With r2SCAN+rVV10, we obtain for the etch step F2(g) → F (on the site's neighbour H) + F (on the site's own Si), with the surface's Si-H parted, which frees HF (the first reaction of F2 near the Si-Si back bond of (*Si)(*SiH)2SiH) on Si(110) with a single hydrogen atom chemisorbed on each first-layer silicon atom (1.25 nm² cell) a change Δp in the outward component of the cell's electric dipole moment from the starting surface to the final state with products adsorbed of -0.35 e Å. Calculations on the etch step (*O)3Si(OCH3) + HF(g) + H2O(g) → (*O)2SiF(OCH3) + *OH + H2O(g) (HF breaking the Si-O back bond, with H2O as the proton's relay) on α-cristobalite SiO2(101) with 4.9 single silanols per nm² (1.63 nm² cell) with r2SCAN+rVV10 yield a Δμ per cell along the outward normal (final minus initial surface, any gaseous product removed) of 0.16 e Å.